First-principles data

Ca₂MgBi₂ (Ibam) | r2SCAN+rVV10 | Mg–Bi nearest-neighbor distance: 2.90 Å | Ca–Bi nearest-neighbor distance: 3.20 Å
Cs₂NpO₄(O₂) (Immm) | r2SCAN | distance between nearest oxygen atoms: 1.33 Å | Np–O nearest-neighbor distance: 1.88 Å | Cs–O nearest-neighbor distance: 3.03 Å
C₁₈H₁₂Br₂N₂Pd (P1̄) | r2SCAN+rVV10 | H–C nearest-neighbor distance: 1.08 Å | N–C nearest-neighbor distance: 1.34 Å | distance between nearest carbon atoms: 1.37 Å | N–Pd nearest-neighbor distance: 2.06 Å | Pd–Br nearest-neighbor distance: 2.43 Å
La₃Ag₃Au (Imm2) | r2SCAN | Ag–Au nearest-neighbor distance: 2.74 Å | distance between nearest silver atoms: 2.80 Å | La–Au nearest-neighbor distance: 3.16 Å | La–Ag nearest-neighbor distance: 3.17 Å
CuScTe₂ (P3m1) | r2SCAN+rVV10 | Cu–Te nearest-neighbor distance: 2.55 Å | Sc–Te nearest-neighbor distance: 2.89 Å
Rb₃Tl₂PaSe₆ (C2/m) | r2SCAN+rVV10 | Pa–Se nearest-neighbor distance: 2.79 Å | Tl–Se nearest-neighbor distance: 3.02 Å | Rb–Se nearest-neighbor distance: 3.36 Å
Ni₂RuRh (Cm) | r2SCAN | Ni–Ru nearest-neighbor distance: 2.52 Å | distance between nearest nickel atoms: 2.53 Å | Ni–Rh nearest-neighbor distance: 2.55 Å
Ba2ScO3Cl (P4/nmm) | r2SCAN | Sc–O nearest-neighbor distance: 1.97 Å | Ba–O nearest-neighbor distance: 2.63 Å | Sc–Cl nearest-neighbor distance: 3.13 Å
Ca₅Ag₂Ge (I4/mcm) | r2SCAN | distance between nearest silver atoms: 2.69 Å | Ca–Ag nearest-neighbor distance: 3.11 Å | Ca–Ge nearest-neighbor distance: 3.26 Å
MgCdGeCl6 (P42nm) | r2SCAN+rVV10 | Mg–Cl nearest-neighbor distance: 2.50 Å | Cd–Cl nearest-neighbor distance: 2.61 Å | Ge–Cl nearest-neighbor distance: 2.63 Å
LaCoCuGe₂ (I4̄m2) | r2SCAN | Co–Ge nearest-neighbor distance: 2.44 Å | Cu–Ge nearest-neighbor distance: 2.44 Å | La–Ge nearest-neighbor distance: 3.24 Å
V5Cr4Ga (P4/mmm) | r2SCAN | V–Cr nearest-neighbor distance: 2.49 Å | V–Ga nearest-neighbor distance: 2.64 Å
Sr3Pd3Bi4 (I-43d) | r2SCAN+rVV10 | Pd–Bi nearest-neighbor distance: 2.85 Å | Sr–Pd nearest-neighbor distance: 3.16 Å
Ca₂YSn₉ (P4/mmm) | r2SCAN | distance between nearest tin atoms: 3.32 Å | Ca–Sn nearest-neighbor distance: 3.33 Å | Y–Sn nearest-neighbor distance: 3.33 Å
K3AuBr2 (I4/mmm) | r2SCAN+rVV10 | K–Br nearest-neighbor distance: 3.27 Å | K–Au nearest-neighbor distance: 3.28 Å
C13H14Br2Ti (C2/c) | r2SCAN+rVV10 | C–H nearest-neighbor distance: 1.08 Å | distance between nearest carbon atoms: 1.40 Å | Ti–C nearest-neighbor distance: 2.33 Å | Ti–Br nearest-neighbor distance: 2.51 Å
Tb5Si3C (P63/mcm) | r2SCAN | Tb–C nearest-neighbor distance: 2.48 Å | Tb–Si nearest-neighbor distance: 3.02 Å
Rb₂BaMgCl₆ (P2₁/c) | r2SCAN+rVV10 | Mg–Cl nearest-neighbor distance: 2.50 Å | Ba–Cl nearest-neighbor distance: 3.00 Å | Rb–Cl nearest-neighbor distance: 3.26 Å
KBaMoF₆ (P3̄1c) | r2SCAN+U | Mo–F nearest-neighbor distance: 2.07 Å | K–F nearest-neighbor distance: 2.62 Å | Ba–F nearest-neighbor distance: 2.65 Å
Na6AgCl8 (Fm-3m) | r2SCAN | Ag–Cl nearest-neighbor distance: 2.63 Å | Na–Cl nearest-neighbor distance: 2.79 Å
AcHIBr (R3m) | r2SCAN+rVV10 | Ac–H nearest-neighbor distance: 2.50 Å | Ac–Br nearest-neighbor distance: 3.17 Å | H–I nearest-neighbor distance: 3.36 Å
YGaSi (P63/mmc) | r2SCAN | Ga–Si nearest-neighbor distance: 2.36 Å | Y–Ga nearest-neighbor distance: 3.09 Å | Y–Si nearest-neighbor distance: 3.09 Å
K₂PaS₃ (C2/m) | r2SCAN+rVV10 | Pa–S nearest-neighbor distance: 2.76 Å | K–S nearest-neighbor distance: 3.04 Å
MoAs₂O₇ (P2₁/c) | r2SCAN+U+rVV10 | As–O nearest-neighbor distance: 1.68 Å | Mo–O nearest-neighbor distance: 1.68 Å